Simulation summary

With r²SCAN, we obtain for an O atom (bonded to 1 In, 1 Ga and 1 Zn; 2.38 Å from the defect) at an O vacancy (charge 0; the missing O was bonded to 2 In and 2 Ga; nearest metals Ga at 1.7 Å, In at 1.8 Å, In at 2.4 Å, Ga at 2.5 Å and In at 3.3 Å) in low-density a-InGaZnO₄ model with ρ = 5.53 g·cm⁻³ (remark: not checked against measurements; a learned potential made the glass; with the core hole its sign may differ) an initial-state oxygen 1s core-electron binding energy minus its mean value in the film without defects of 0.23 eV and a change in the atom's initial-state O 1s binding energy on introducing the defect of 0.25 eV.